Calculated properties

[HSE] V_O + N near the interface of a-SiO₂ on a-InGaZnO₄, z = 2.2 Å into amorphous InGaZnO₄, with z = 0 at interface 1 (remark: one site in one model): net spin magnetic moment in charge state 0 = 1 μB, nearest-neighbour distance of the N atom (N–Ga), q = 0 = 1.911 angstrom, IAO charge of the N atom, charge state 0 = -0.66 e, maximum Hirshfeld spin moment on a single atom (N), charge state 0 = 0.81 μB
[HSE] oxygen vacancy near the a-Al₂O₃/a-InGaZnO₄ interface, distance to interface 2 = 1.6 Å, in a-InGaZnO₄, nearest neighbors 2 × In, 2 × Zn (remark: one site in one model): net spin magnetic moment in charge state +1 = 1 μB, minimum Zn–Zn distance across the vacancy (q = +1) = 3.09 angstrom, maximum Hirshfeld spin moment on a single atom (Zn), charge state +1 = 0.33 μB
[HSE] Si3≡C• dangling bond near the SiO₂/4H-SiC polar-face interfaces, model 4, C-face (0001̄) 4H-SiC under study at interface 2 with SiO₂, defect depth 0.9 Å in the 4H-SiC (remark: one site in one model): net spin magnetic moment in charge state +1 = 0.00 μB, nearest-neighbour distance of the C atom (C–Si), q = +1 = 1.868 angstrom, IAO charge of the C atom, charge state +1 = -0.59 e